DFT-PBE predicts that a neutral Al-on-Ga antisite (site 1 of 3) in Ga3AlO6 (Cm) (30-atom cell, from the pure elements) has an E_f of -2.98 eV. PBE+D4 predicts that the neutral V_Se defect in Se (P3121, #152) (relative to the pure elements, supercell of 27 atoms) (remark: doubtful: it includes the strain energy of another functional's geometry) has an E_f of 1.30 eV. DFT-PBEsol predicts that a neutral Sr vacancy in BaSr2Ti3O9 (P4/mmm) (30-atom cell, from the pure elements) (remark: doubtful: the cell's symmetry or starting geometry may have kept it from a lower structure) has an E_f of 9.00 eV. DFT-PBEsol gives a neutral Zn-on-Pd antisite in L10 PdZn (P4/mmm) (32-atom cell, Zn-rich) an E_f of 0.17 eV. PET-MAD-S 1.6 (machine-learned potential) gives the neutral V_Ag defect (next to 8 Ag and 5 Cu) in Ag2Cu2Al (I4mm, #107) (relative to the pure elements, supercell of 25 atoms) an E_f of 1.08 eV. PET-OMat-S (machine-learned potential) gives the neutral V_As defect in ordered NiAs0.5Sb0.5 (P-6m2, #187) (relative to the pure elements, supercell of 32 atoms) an E_f of 1.42 eV. DFT-PBEsol gives the neutral V_Pt defect in MgPtO2 (R-3m, #166) (relative to the pure elements, supercell of 28 atoms) (remark: doubtful: it includes the strain energy of another functional's geometry) an E_f of 4.14 eV. PET-OMat-S (machine-learned potential) gives a neutral Sb vacancy (site 4 of 5) in BiSb5S4Te5 (P1) (30-atom cell, from the pure elements) (remark: doubtful: it includes the strain energy of another functional's geometry) an E_f of 1.44 eV. DFT-PBEsol predicts that a neutral Sc vacancy in GaSc3N4 (P-43m) (32-atom cell, from the pure elements) has an E_f of 9.53 eV. DFT-PBEsol gives a neutral Al-on-P antisite in In3AlPAs3 (P3m1) (32-atom cell, from the pure elements) (remark: doubtful) an E_f of 2.68 eV. PET-OMAD-S (machine-learned potential) predicts that a neutral Ge vacancy (next to 1 Ge and 3 Sn) in SnGe3 (P63mc) (32-atom cell, Ge-rich) has an E_f of 1.28 eV. DFT (LDA) predicts that a neutral S-on-W antisite in a sheet of WS2 (36-atom cell, W-rich) has an E_f of 7.48 eV. DFT-PBEsol gives a neutral O vacancy (site 3 of 3) in GeSi3O8 (Cmmm) (24-atom cell, from the pure elements) an E_f of 4.86 eV. LAK gives the neutral Se_i defect in stannite-type Cu2HgSnSe4 (relative to the pure elements, supercell of 32 atoms) (remark: doubtful: it includes the strain energy of another functional's geometry) an E_f of 2.65 eV. DFT (LDA) gives the neutral V_S defect (site 2 of 5) in ordered Hf0.8Ti0.2S2 (P-1, #2) (relative to the pure elements, supercell of 30 atoms) (remark: doubtful: it includes the strain energy of another functional's geometry) an E_f of 3.36 eV. SevenNet-0 (machine-learned potential) gives a neutral O vacancy in MgO (Fm-3m) (32-atom cell, O-rich) (remark: doubtful: it includes the strain energy of another functional's geometry) an E_f of 7.33 eV.